Computed values

orthorhombic ordered CuCl0.5Br0.5 (Pmc2_1) by SevenNet-0 (machine-learned potential) → bulk modulus K 57 GPa
orthorhombic TiTaMo2Si8 (C222) by PET-OMat-S (machine-learned potential) → bulk modulus K 181 GPa
AlIn3O6 (Cm) by SevenNet-l3i5 (machine-learned potential) → bulk modulus K 120 GPa
tetragonal CoAl2 (I4/mmm) by DFT (r2SCAN) → bulk modulus K 158 GPa
tetragonal Pd2Pt2SiGe3 (I4mm) by PET-OMAD-S (machine-learned potential) → bulk modulus K 153 GPa
monoclinic Pb2Si4C5Ge (Pm) by PET-MAD-S 1.6 (machine-learned potential) → bulk modulus K 135 GPa
hexagonal Sr3AlN3 (P6_3/m) by PET-OMat-S (machine-learned potential) → bulk modulus K 57 GPa
orthorhombic Fe4Co6Mn5Ni (Fmmm) by PET-OMat-S (machine-learned potential) → bulk modulus K 136 GPa